Simulation summary

| formula | space group | case | theory | remark | result |
|---|---|---|---|---|---|
| a-HfO2 (initially 6.7 OH/nm²) with 6.7 OH/nm² replaced by Br | - | 1.20 nm² cell | RPBE//r2SCAN+rVV10 | a rebuilt layer, which a real surface needn't reach; one patch of a glass that a learned potential made | vacuum level shift relative to the unmodified surface, referenced to the electrostatic potential deep in the slab 2.04 eV |
| the aqueous cleavage of the Si-H bond of SiF3-H by HF2⁻ | - | 3 further explicit waters, etchant at 1 mol/L, an alternative to the lowest path found, associative path | PBE0-D3(BJ)/SMD//B3LYP-D4 | this method missed its lab check; rough, as a constrained structure stands in for a saddle | ΔG‡(25 °C, largest rise from reactants or any earlier minimum) 32.4 kJ/mol |
| C impurity at the hcp Ru (11-22)[1-100] symmetric tilt GB | - | interstitial, 4.23 solute atoms per nm² | PBEsol + Landauer transport | the same calculation in r2SCAN missed its lab check on pure metals' clean boundaries; may not be converged | RA_doped − RA_clean 0.021 fΩ m²; RA product 0.414 fΩ m²; mean reflection coefficient for electrons 40.9 %; area-normalised Landauer conductance, G/A 0.9863 ×10¹⁵ S/m² |
| Ir | Fm-3m | Sb on Ir's site | r2SCAN + defect scattering theory | - | residual resistivity per atomic percent in the dilute limit 4.25 μΩ cm per at.% |
| freestanding GaN thin film with (0001) orientation and 6 cation layers derived from the wurtzite structure (P63mc) | - | 2×2 cell, with 3 × (NH2⁻ added on the positive face and H⁺ added on the negative face) per 35 Å² cell | r2SCAN+rVV10 | not checked against measurements; sensitive to the arrangement of H; the k-mesh can miss a band edge | ionization potential (IP) on the positive-polarization side 5.65 eV; ionization energy of the negative polar surface 4.23 eV; Eea (positively polarised face) 3.34 eV; electron affinity of the negative polar surface 1.91 eV; calculated band gap (counting any surface states) 2.3 eV |
| H-covered Si(111) | - | reaction Si3H8(g) + H* → SiH3* + Si2H6(g) (exchange with a surface group; the molecule's Si atom gives one of its own H atoms to the leaving group, and takes the surface's) at a surface Si atom, 1.15 nm² cell | HSE06-D3(BJ)//r2SCAN+rVV10 | not checked against measurements | precursor-state adsorption energy before reaction (negative = bound) -0.48 eV; reaction energy from separated reactants to separated products -0.35 eV; energy of reaction from isolated reactants to adsorbed products, before any product desorbs -0.72 eV; desorption energy of the gaseous product 0.38 eV |
| IGZO (ZnInGaO4) | R3m | Ca-for-In substitution, with the pure elements as reservoirs | rev-vdW-DF2 with HSE06 band edges | not checked against measurements | formation energy for EF in the middle of the band gap -1.55 eV; lowest-formation-energy charge state at midgap -1 e |
| α-cristobalite SiO2(101) with 4.9 single silanols per nm² | - | reaction O-AlMe2* + O → O-AlMe(CH2)* + OH (hydrogen abstraction by a radical; following O-H* + AlMe3 → O-AlMe2* + CH4; the grafted Al is bonded to one O and one OH of the surface), 1.63 nm² cell | r2SCAN+rVV10 | - | TS distance between the O and H atoms that become bonded 1.65 Å; TS bond length of the C–H bond that is cleaved 1.13 Å; lower bound on the imaginary frequency of the transition state 62 cm⁻¹ |
| non-crystalline SiBCN with 8 atom % H (represented by Si28B24N54C8H10) | - | one He atom, at one cell's bottleneck, in a ring of 4 Si, 5 B and 9 N atoms, centred 1.82 Å from the nearest atom of the undisturbed glass, closest contact He to H 1.91 Å | r2SCAN+rVV10 | not checked against measurements; the glass is a bond-switching model | activation energy for permeation, from the gas phase to the top of the easiest path through the glass 0.10 eV; energy barrier for diffusion along the easiest path through the glass (highest point minus lowest-energy site) 0.15 eV; ΔZPE (permeation barrier) 0.03 eV |
| AlMe2Cl adsorbed on hydroxylated MgO(111), with 13.1 bridging OH per nm² | - | coverage 1.09 per nm², intact | rev-vdW-DF2//r2SCAN+rVV10 | not checked against measurements; counts from the monomer, though the vapour can be largely dimers | adsorption energy, defined as E(adsorbate/surface) − E(surface) − E(free adsorbate) -1.85 eV |
| amorphous Si3N4 with 4.3 NH2 and 4.3 NH per nm² | - | reaction N-H* + MoO2Cl2 → N-MoO2Cl* + HCl at a full inhibitor layer of butyltrihydroxysilane (bound by Si(nBu)(OH)3 + NH2* → SiC4H11O3* + NH3; 3.4 per nm²), less one molecule per cell,, 1.16 nm² cell | r2SCAN+rVV10 | not checked against measurements; an unconfirmed saddle; its edge-sharing tetrahedra may be unusually reactive; one patch of a glass that a learned potential made; the reference layer relaxed to a lower form; the slab has a lower form | transition-state energy relative to the separated reactants -0.99 eV; activation energy Ea referenced to the adsorbed state 0.31 eV |
| clean Si(001)-(2×1) with one subsurface C atom just below the reaction site | - | reaction BH3(g) → BH2* + H* (dissociative adsorption) at the two atoms of one dimer (bare Si and bare Si), 2.36 nm² cell | transition-state theory on HSE06-D3(BJ)//r2SCAN+rVV10 | r2SCAN+rVV10 missed its lab check on barriers | common logarithm of the rate constant in s⁻¹ for the adsorbed reactant to cross the barrier at 400 °C 11.5; common logarithm of the rate constant in s⁻¹ for the adsorbed reactant to cross the barrier at 600 °C 11.8; common logarithm of the rate constant in s⁻¹ for the adsorbed reactant to cross the barrier at 800 °C 12.0; common logarithm of the rate constant in s⁻¹ for the adsorbed reactant to cross the barrier at 1000 °C 12.1 |
| baddeleyite (zirconium oxide) | - | vanadium-for-Zr substitution | HSE06 | - | r_min(V–O), charge state q = -2 2.05 Å; Δr(V) from the lattice site, q = -2 0.22 Å |
| the second intermediate in the aqueous cleavage of the In-Sb bond of InCl2(H2O)-SbH2 (a cluster model of InSb) by HF | - | 3 further explicit waters, etchant at 1 mol/L, a path on which the metal first binds the new group; at this point: with the bond whole and a new group other than water on the metal | ωB97M-V/SMD//B3LYP-D4 | - | Wiberg bond order (WBO) of the indium–antimony bond to the leaving group 0.53; IAO net charge q(In) of the central atom 1.20 e; intrinsic atomic orbital (IAO) charge of the departing antimony 0.55 e; Wiberg bond order (WBO) of the new indium–fluorine bond 0.37 |
| Ge | Fd-3m | Sb on Ge's site at the perfect screw dislocation, Burgers vector 1/2⟨110⟩, line along ⟨110⟩, core structure: glide set, reconstructed with a double period, one defect per 16.1 Å of line | HSE06 on r2SCAN geometries | the same calculation in r2SCAN missed its lab check in Si; an electronic state is unsure | binding energy to the dislocation (positive = attractive) at a Fermi level 0.17 eV above the VBM 0.23 eV; binding energy to the dislocation (positive = attractive) at a Fermi level 0.42 eV above the VBM 0.23 eV |
| amorphous multicomponent oxide with In, Ga and Zn cations in a mole ratio of 10:1:1 | - | O atom (of a hydroxyl; neighbours In at 2.18 Å (which has 5 O), In at 2.19 Å (5 O); H at 0.982 Å; 0.98 Å from the defect) at interstitial H (charge +1; as a hydroxyl; nearest metals In at 2.6 Å, In at 2.6 Å, In at 3.0 Å, In at 3.1 Å and In at 3.2 Å), 1 eV broadening, energy scale calibrated to ZnO's measured peak | r2SCAN with half a core hole | such values missed their lab check; a learned potential made the glass; includes a lasting rearrangement of the glass | O K-edge XANES onset energy at σ = 0.25 Mb 532.83 eV; center of mass of the O K-edge XAS spectrum between 528 and 548 eV 539.78 eV; X-ray absorption peak energy Ep (O K edge, 1st of 3 peaks) 534.5 eV; O K-edge absorption peak energy (2nd of 3 peaks) 537.1 eV; position of the 3rd of 3 oxygen K-edge X-ray absorption peaks 539.7 eV |
| fourth transition state in the aqueous cleavage of the Si-O bond of Si(OSiH3)F2-OSiH3 (a cluster model of SiO2) by water (helped by H3PO4) | - | 3 further explicit waters, etchant at 1 mol/L, associative path; at this point: Si-O breaks | ωB97M-V/SMD//B3LYP-D4 | - | Wiberg bond order (WBO) of the silicon–oxygen bond to the leaving group 0.26; IAO net charge q(Si) of the central atom 1.99 e; intrinsic atomic orbital (IAO) charge of the departing oxygen -0.86 e |
| isolated neutral Ca–Zn diatomic system | - | lowest electronic state found, head-on collision, by centre-of-mass energy | scalar-relativistic PBE0 | not checked against measurements | minimum internuclear distance at a collision energy of 1000 eV 0.517 Å; minimum internuclear distance at a collision energy of 3000 eV 0.3481 Å |
| saturated AlN(10-10) with one Al–NH2 bond per topmost Al and one N–H bond per topmost N | - | band of the Al-N stretch of NH2 bonded to Al (mixed with the motion of the slab's own bonds; 2 modes per cell) at the reacting site before the step N-H* + HfCl4 → N-HfCl3* + HCl, 0.9 nm² cell | rev-vdW-DF2 | not checked against measurements | IR intensity per cell with the field normal to the surface 0.2 km/mol |
| SiO2 on (001)-oriented Si0.75Ge0.25 strained to match the silicon lattice | - | Ge atom (bonded to 2 Si at 2.43 to 2.45 Å and 1 Ge at 2.50 Å; 1.8 Å from the defect's centre; 5.9 Å into the Si0.75Ge0.25 from the interface) at a Si vacancy (charge -2; 4.8 Å into the Si0.75Ge0.25 from the interface) in a stack | PBEsol ΔSCF on HSE06 geometries | atoms' shifts narrowly missed their lab check; one small model of the interface; the alloy is an ordered stand-in | Ge 2p XPS chemical shift relative to the average binding energy inside defect-free Si0.75Ge0.25 -1.04 eV; initial-state part of ΔEB(Ge 2p) w.r.t. the mean EB of interior sites in Si0.75Ge0.25 with the defect absent -1.00 eV; Ge 2p core-level shift due to final-state screening, measured from the interior average of the Si0.75Ge0.25 with the defect absent -0.04 eV |
| excess Y atom in non-crystalline TaN | - | relaxed from the largest voids, mean over sites | PBEsol on r2SCAN geometries | not checked against measurements; a learned potential made the glass | solution energy with respect to elemental bulk Y -1.52 eV |
| clean TiN(100) surface | - | reaction HCOOH → CHO2* + H* (by C-H scission, on the surface's metal atoms), 1.16 nm² cell | r2SCAN+rVV10 | not checked against measurements | energy change from isolated reactants to adsorbed products, surface annealed -0.68 eV |
| Pt(111) without adsorbates | - | one impact of a neutral 14.3 eV Xe atom, incident at 45° from the normal, on a line that passes 1.71 Å from Pt at the top and 0.47 Å from Pt at the top, slab at 0 K, at the moment of the greatest force on the projectile | r²SCAN | not checked against measurements; one trajectory, not a mean | relative potential energy (reference: substrate at rest, projectile far from the surface) 4.88 eV |
| wolfram (W) | - | substitutional Rh impurity | RPBE | the same calculation in PBEsol missed its lab check | isotropic elastic dipole (positive for lattice expansion) -2.5 eV |